{"compound": "CuInSiS4", "space_group": "I-4", "system": "S vacancy", "method": "hybrid DFT (HSE06)", "(0/2+) CTL above the VBM [eV]": 0.58, "(0/2+) CTL below the CBM [eV]": 2.14, "(-/0) CTL above the VBM [eV]": 2.59, "(-/0) CTL below the CBM [eV]": 0.13}
{"compound": "fergusonite LaNbO4", "space_group": "C2/c", "system": "Ti on Nb's site", "method": "r²SCAN with HSE06 band edges", "(+/2+) CTL above the VBM [eV]": 0.90, "(+/2+) CTL below the CBM [eV]": 4.47}
{"compound": "SrIn2S4", "space_group": "Fddd", "system": "interstitial H", "method": "hybrid DFT (HSE06)", "(-/+) CTL above the VBM [eV]": 2.32, "(-/+) CTL below the CBM [eV]": 0.90}
{"compound": "BeSnAsP", "space_group": "I212121", "system": "O on P's site", "method": "hybrid DFT (HSE06)", "remark": "further charges may be stable", "(-/+) CTL above the VBM [eV]": 0.20, "(-/+) CTL below the CBM [eV]": 1.18, "(2-/-) CTL above the VBM [eV]": 1.27, "(2-/-) CTL below the CBM [eV]": 0.11}
{"compound": "bixbyite indium sesquioxide", "space_group": "Ia-3", "system": "complex formed by Mg on the In site and Ti on the In site", "method": "PBE0", "(0/+) CTL above the VBM [eV]": 0.82}
{"compound": "4H-carborundum", "system": "complex formed by Cl on the C site and a C vacancy", "method": "DFT (r2SCAN)", "remark": "Cl_C–v_C(+1) has rearranged away from the named sites; Cl_C–v_C(0) has rearranged away from the named sites", "(0/+) CTL above the VBM [eV]": 2.11}
{"compound": "LaInS3", "space_group": "Pnma", "system": "La vacancy", "method": "hybrid DFT (HSE06)", "(3-/-) CTL above the VBM [eV]": 1.14, "(3-/-) CTL below the CBM [eV]": 0.65}
{"compound": "two-layer pseudowollastonite (CaSiO3)", "space_group": "C2/c", "system": "Li on Ca's site, site 8f at 0.09 0.24 0.5", "method": "hybrid DFT (HSE06)", "remark": "further charges may be stable", "(-/0) CTL above the VBM [eV]": 0.85, "(-/0) CTL below the CBM [eV]": 5.69}
{"compound": "pectolite (NaCa2Si3O8(OH))", "system": "native O interstitial", "method": "hybrid DFT (HSE06)", "(+/2+) CTL above the VBM [eV]": 0.29, "(+/2+) CTL below the CBM [eV]": 6.47, "(0/+) CTL above the VBM [eV]": 1.10, "(0/+) CTL below the CBM [eV]": 5.66, "(2-/0) CTL above the VBM [eV]": 3.42, "(2-/0) CTL below the CBM [eV]": 3.34}
{"compound": "TiFeIrAl", "space_group": "F-43m", "system": "C on Al's site", "method": "r²SCAN with HSE06 band edges", "(0/+) CTL above the VBM [eV]": 0.32, "(0/+) CTL below the CBM [eV]": 1.30}
{"compound": "Ca4SiN4", "space_group": "P21/c", "system": "C on the N site, 4e (0.4, 0.53, 0.6)", "method": "hybrid DFT (HSE06)", "(2+/3+) CTL above the VBM [eV]": 0.14, "(2+/3+) CTL below the CBM [eV]": 2.33, "(-/0) CTL above the VBM [eV]": 1.65, "(-/0) CTL below the CBM [eV]": 0.81}
{"compound": "bismuth disulfide (BiS2)", "space_group": "C2/m", "system": "F on the S site, crystallographic site 4i, (x, y, z) = (0.16, 0, 0.84)", "method": "r²SCAN+rVV10 with HSE06 band edges", "(-/+) CTL above the VBM [eV]": 1.46, "(-/+) CTL below the CBM [eV]": 0.23}
{"compound": "Ag2SnTeSe2", "space_group": "Cmc21", "system": "Sb on the Sn site", "method": "r²SCAN+rVV10 with HSE06 band edges", "(0/+) CTL above the VBM [eV]": 0.33, "(0/+) CTL below the CBM [eV]": 0.42, "(-/0) CTL above the VBM [eV]": 0.45, "(-/0) CTL below the CBM [eV]": 0.30}
{"compound": "Ba4PtTi2O10", "space_group": "Cmce", "system": "H in an interstitial position", "method": "r²SCAN with HSE06 band edges", "(0/+) CTL above the VBM [eV]": 2.60, "(0/+) CTL below the CBM [eV]": 1.10}
{"compound": "brownmillerite C2A", "system": "native O interstitial", "method": "r²SCAN with HSE06 band edges", "remark": "further charges may be stable", "(-/0) CTL above the VBM [eV]": 1.47, "(-/0) CTL below the CBM [eV]": 3.83, "(2-/-) CTL above the VBM [eV]": 1.51, "(2-/-) CTL below the CBM [eV]": 3.79}
{"compound": "InGaZnO4", "space_group": "P2/m", "system": "Li on Zn's site next to Li on Zn's site, an ordered alloy", "method": "hybrid DFT (HSE06)", "remark": "the host may rearrange around Li_Zn–Li_Zn(+1); a lower state of Li_Zn–Li_Zn(+1) may be missing; the host may rearrange around Li_Zn–Li_Zn(0)", "(0/+) CTL above the VBM [eV]": 0.39, "(0/+) CTL below the CBM [eV]": 2.59}
{"compound": "wurtzite zinc(II) sulfide", "space_group": "P63mc", "system": "H in an interstitial position", "method": "r²SCAN with HSE06 band edges", "(-/+) CTL above the VBM [eV]": 2.15, "(-/+) CTL below the CBM [eV]": 1.29}
{"compound": "ordered Ge0.3125Si0.6875", "space_group": "Cm", "system": "Ge vacancy, position 2a, x/a = 0.87, y/b = 0, z/c = 0.06", "method": "hybrid DFT (HSE06)", "(-/0) CTL above the VBM [eV]": 0.58, "(-/0) CTL below the CBM [eV]": 0.47, "(2-/-) CTL above the VBM [eV]": 0.92, "(2-/-) CTL below the CBM [eV]": 0.13}
{"compound": "cubic Sc2O3", "space_group": "Ia-3", "system": "Al on Sc's site next to Mg on Sc's site", "method": "PBE0", "remark": "the host may rearrange around Al_Sc–Mg_Sc(+1)", "(0/+) CTL above the VBM [eV]": 0.99}
{"compound": "ordered Mg0.75Zn0.25O", "space_group": "P4/mmm", "system": "Al on the Mg site, position 1a, x/a = 0, y/b = 0, z/c = 0", "method": "DD-RSH-CAM", "(0/+) CTL above the VBM [eV]": 6.46, "(0/+) CTL below the CBM [eV]": 0.03}
{"compound": "BaAu2SnS4", "space_group": "C2221", "system": "Cr on Sn's site", "method": "hybrid DFT (HSE06)", "remark": "further charges may be stable", "(-/0) CTL above the VBM [eV]": 0.44, "(-/0) CTL below the CBM [eV]": 1.04, "(2-/-) CTL above the VBM [eV]": 1.46, "(2-/-) CTL below the CBM [eV]": 0.02}
{"compound": "α-aluminium oxide", "space_group": "R-3c", "system": "complex formed by C on the Al site and Ca on the Al site", "method": "hybrid DFT (HSE06)", "remark": "C_Al–Ca_Al(-4) has rearranged away from the named sites; the host may rearrange around C_Al–Ca_Al(-4); C_Al–Ca_Al(-4) may not be converged", "(4-/3-) CTL above the VBM [eV]": 7.00, "(4-/3-) CTL below the CBM [eV]": 1.11}
{"compound": "BaGa2As2", "space_group": "P21/c", "system": "N on As's site, site 4e at 0.29 0.11 0.97", "method": "r²SCAN+rVV10 with HSE06 band edges", "remark": "further charges may be stable", "(2-/0) CTL above the VBM [eV]": 1.41, "(2-/0) CTL below the CBM [eV]": 0.32}
{"compound": "ScAl7N8", "space_group": "Cm", "system": "N vacancy, site 2a at 0.76 0 0.65", "method": "DD-RSH-CAM", "remark": "further charges may be stable", "(-/0) CTL above the VBM [eV]": 4.88, "(-/0) CTL below the CBM [eV]": 1.19, "(2-/-) CTL above the VBM [eV]": 5.70, "(2-/-) CTL below the CBM [eV]": 0.37}